First-principles data

We ran r2SCAN meta-GGA on AsGa₅InN₅ in P3m1, #156 and found that its lowest optical phonon at the zone centre (negative if imaginary) is 46.67 cm⁻¹.
We ran DFT (PBEsol) on O₈P₂SrTa in C2/m, #12 and found that its lowest optical phonon at the zone centre (negative if imaginary) is 31.26 cm⁻¹.
We ran DFT (PBEsol) on Mg6ZnO7 in I4/mmm and found that its lowest optical phonon at the zone centre (negative if imaginary) is 110.4 cm⁻¹, its mean electronic relative permittivity is 3.445, its mean lattice thermal conductivity at 300 K is 21.23 W/(m K), its lattice thermal conductivity across the c axis at 300 K is 25.04 W/(m K), its mean lattice thermal conductivity at 300 K with a single isotope of each element is 22.36 W/(m K) and its long-wavelength refractive index (mean over directions) is 1.856.
When the Ti-Co-Ni compound Ti₄Co₇Ni in P2/m, #10 (5 GPa) is calculated with CHGNet 0.3.0 (machine-learned potential), the lowest optical phonon at the zone centre (negative if imaginary) is -110.0 cm⁻¹.
We ran vdW-DF2 on MgAcSiBr in R-3m (on the lattice of MgAcGeBr) and found that its lowest optical phonon at the zone centre (negative if imaginary) is 33.56 cm⁻¹.
When Zr3Co4Zn in R-3m is calculated with MACE-MPA-0 (machine-learned potential), the lowest optical phonon at the zone centre (negative if imaginary) is 91.22 cm⁻¹.
When the Mg-Ti-Nb-Pb compound Mg₆Ti₂NbPb₃ in C2/m, #12 is calculated with r2SCAN meta-GGA, the lowest optical phonon at the zone centre (negative if imaginary) is 73.94 cm⁻¹.
When RbLaIn2Cl6 in R3 (-0.8% biaxial strain in the (10-10) plane) is calculated with DFT (PBEsol), the lowest optical phonon at the zone centre (negative if imaginary) is 42.27 cm⁻¹, the mean electronic relative permittivity is 3.337 and the long-wavelength refractive index (mean over directions) is 1.827.